Simulation summary

ωB97M-V//r2SCAN+rVV10 gives AlMe2(OiPr) adsorbed on chlorinated monoclinic HfO2(-111), with 2.3 terminal Cl and 6.9 bridging Cl per nm² (coverage 0.76 per nm², intact) (remark: not checked against measurements; counts from the monomer, though the vapour can be largely dimers) an E_ads (negative for stable adsorption) of -0.93 eV.
unimolecular rate theory on r2SCAN-D4//PBE0-D3(BJ) gives gaseous HfCpCl3 (p = 10 Pa, p(N2) = 100 Pa) (remark: the same calculation in ωB97M-V missed its lab check on main-group rates) a log10 of the upper limit to the total single-step unimolecular decomposition rate in s⁻¹ at 100 °C of -38.1, a log10 of the upper limit to the total single-step unimolecular decomposition rate in s⁻¹ at 200 °C of -26.0, a log10 of the upper limit to the total single-step unimolecular decomposition rate in s⁻¹ at 300 °C of -18.2, a log10 of the upper limit to the total single-step unimolecular decomposition rate in s⁻¹ at 400 °C of -12.7 and a T(k_tot,upper = 0.01 s⁻¹) for one-step unimolecular decomposition of 750 °C.
PBEsol on rescaled r2SCAN geometries gives a free-standing [100] NW (diameter 0.92 nm) of tetragonal Ru2Al3 (I4/mmm) (longitudinal transport at 300 K, one 15-atom Al9Ru6 unit per period) (remark: not checked against measurements) a ballistic conductance for a Fermi level shift of -0.2 eV of 8.19 G₀, a ballistic conductance for a Fermi level shift of -0.1 eV of 6.74 G₀, a ballistic conductance for a Fermi level shift of +0.1 eV of 6.80 G₀ and a ballistic conductance for a Fermi level shift of +0.2 eV of 6.15 G₀.
r2SCAN on r2SCAN+rVV10 geometries predicts that a Hf atom (bonded to 3 N and C, and to 3 Mo of the surface) of intact adsorbed HfCp(NMe2)3 on clean Mo(110) (areal coverage of 0.89 per square nanometer) (remark: partly dissociated, with a bond stretched by over 18%) has an atoms-in-molecules (AIM) charge on Hf in the ground state of 2.03 e, a Bader charge of Hf with the core hole (hole charge included) of 1.66 e and an extra electrons in the adsorbate's Bader volumes with the core hole relative to the ground state (overestimate of charge transfer) of 1.16.
LDA on r2SCAN+rVV10 geometries gives the Pd(111)/wz-Ga0.67Sc0.33N(0001)/Pd(111) heterostructure under short-circuit conditions (monodomain ferroelectric 8 cation layers thick, fcc Pd strained to be commensurate with it, less abundant cation ordered into zigzag chains, sharp interfaces) (remark: the same calculation in HSE06 missed its lab check) a Φn (P pointing away from the interface) of 2.02 eV, a conduction-band offset from the electrode Fermi level (P toward the interface) of 1.86 eV, a Φp (P pointing away from the interface) of 1.07 eV and a hole Schottky barrier height with polarization pointing toward the interface of 1.22 eV.
DD-PBE0 on HSE06 geometries predicts that Nb_Ge in germanium (at the measured lattice, charge -1, spin 1, about Td symmetry, nucleus: Nb with 4 Ge at 2.53 Å, part of the defect and with the most spin) (remark: transition-metal guests' couplings missed their lab check; the orbital term is left out, and may be large) has a dipolar ⁹³Nb hyperfine coupling T (A∥ = A_iso + 2T) of 0.00 MHz.
HISS + one-dimensional multiphonon theory with HSE06 coupling predicts that Ru_i in 4H-silicon carbide (spin state with total moment 1 μB for defect charge +1 and 0 μB for defect charge 0, metastable form of the defect at charge 0) (remark: one charge is never the lowest (negative U); a lower electronic state was found; near or past the s-wave limit, so it only shows fast capture; such values missed their lab check badly, and real capture can be far faster) has a σn (direct multiphonon, 300 K, q = +1) of 1.6e-13 cm².
optB88-vdW on rev-vdW-DF2 geometries gives an ordered monolayer of the phosphonic acid C7H9O3P (R-PO(OH)2 → RPO3H* + ½ H2, R = benzyl) on clean Pt(111) (remark: this kind of calculation missed its lab check; at one density or more, includes a rearrangement of the surface) a surface density that minimises the energy per adsorbed molecule (3.75, 4.28 and 5 compared) of 3.75 molecules/nm².
r2SCAN meta-GGA predicts that Os_Si in orthorhombic dinickel silicide (Pnma) (remark: not checked against measurements) has an Os impurity formation energy, referenced to bulk Os and bulk Si of 3.56 eV.
transition-state theory with Eckart tunneling on ωB97M-V//ωB97X-D3(BJ) gives the protolysis reaction AlF3(g) + CH3C(O)OH(g) → Al(CH3C(O)O)F2(g) + HF(g) (remark: this method missed its lab check on rates; in ωB97M-V at 300 °C it's limited by collisions, so only an upper bound; overstated, as the saddle lies below the reactants; the pair may be trapped as a complex) a log10(k∞/cm³ molecule⁻¹ s⁻¹) at 100 °C of -9.4, a log10(k∞/cm³ molecule⁻¹ s⁻¹) at 200 °C of -9.4, a log10(k∞/cm³ molecule⁻¹ s⁻¹) at 300 °C of -9.6 and a log10(k∞/cm³ molecule⁻¹ s⁻¹) at 400 °C of -10.0.
rev-vdW-DF2 gives interstitially dissolved O in the subsurface region of RuAl(110) terminated by Al and Ru (weakest-bound O at 10.5 atoms/nm² (8/cell), most stable site at 2.15–4.3 Å depth, others still adsorbed) an O vibrational frequency (lowest of three modes, frozen lattice) of 241 cm⁻¹, a middle of the three vibrational frequencies of O (host atoms fixed) of 384 cm⁻¹ and a highest of the three vibrational frequencies of O (host atoms fixed) of 641 cm⁻¹.
LAK on r2SCAN geometries gives an O atom (bonded to 2 In and 2 Zn; 2.97 Å from the defect) at an O vacancy holding two H (charge 0; as two H on metals; the missing O was bonded to 4 Zn; nearest metals Zn at 1.7 Å, Zn at 2.0 Å, Zn at 2.1 Å, Zn at 2.6 Å and In at 3.1 Å) in amorphous InZnO_x (In/Zn = 1/5) (remark: such values missed their lab check; a learned potential made the glass) an electric quadrupole coupling constant C_Q of the O-17 nucleus of 2.44 MHz.
CCSD(T)//ωB97X-D3(BJ) gives the gas-phase dissociative ionization e⁻ + SnCl2(OEt) → SnCl2⁺ + OEt + 2 e⁻ (remark: not checked against measurements; a structure keeps a stray imaginary mode) a thermochemical reaction threshold ΔE(0 K) of 11.38 eV.
LAK on r2SCAN geometries predicts that a Ga atom (neighbours O at 1.84, 1.87, 1.89 and 1.89 Å; nearest metal Ga at 3.14 Å; 2.99 Å from the defect) at an O vacancy holding one H (charge 0; as H on metal; the missing O was bonded to 2 Ga and 1 Zn; nearest metals Ga at 1.6 Å, Zn at 1.8 Å, Ga at 3.0 Å, Zn at 3.3 Å and Ga at 3.4 Å) in amorphous Ga-Zn oxide (Ga:Zn = 2:1) (remark: a learned potential made the glass; this form is never the stable one in HSE06) has a s-orbital spin population in the atom's PAW sphere of 0.004 electrons, a p component of the local spin magnetization in the PAW sphere of 0.005 electrons and a d contribution to the atomic spin moment inside the PAW sphere of 0.002 electrons.
r2SCAN meta-GGA gives an O atom (bonded to 1 Ga and 3 Zn; 3.55 Å from the defect) at interstitial H (charge +1; as a hydroxyl; nearest metals Zn at 2.3 Å, Ga at 2.3 Å, Zn at 2.8 Å, Ga at 2.9 Å and Ga at 3.0 Å) in amorphous phase of In-Ga-Zn-O with 1:3:2 cation stoichiometry (remark: not checked against measurements; a learned potential made the glass; includes a lasting rearrangement of the glass; without the cell's charged background, about 0.2 eV higher per unit of positive charge; with the core hole its sign may differ) an initial-state O 1s core-level shift (CLS) from the mean O binding energy in the defect-free film of 0.58 eV and an O 1s binding energy shift without final-state effects, relative to the same atom in the absence of the defect of 0.28 eV.
HISS predicts that O-site N near the a-Al2O3/a-InGaZnO4 interface (2.6 Å deep in the a-Al2O3 layer measured from interface 2, bonded to 2 Al) (remark: one site in one model; a metastable level in HSE06; not converged with the cell's size; its depth differs with its charge; the same calculation in HSE06 missed its lab check) has a trap energy ET − EV for the +3/+2 transition, with respect to the a-InGaZnO4 valence band of 1.02 eV and a trap energy ET − EV for the +2/+1 transition, with respect to the a-InGaZnO4 valence band of 1.88 eV.